Calculated properties

At the r2SCAN+rVV10 level, wakefieldite (yttrium orthovanadate) shows a shear modulus G of 53 GPa and a Young's modulus E of 142 GPa. Experiment gives YVO4 (I41/amd) a Young's modulus of 133 GPa.